{"compound": "B5N2SbPAs", "space_group": "Cm", "method": "r2SCAN+SOC", "remark": "doubtful: the cell and its end members may not have kept one structure", "energy relative to the composition-weighted average of B5N2P2As and B5N2Sb2As in their Cm forms [meV atom⁻¹]": 15.84}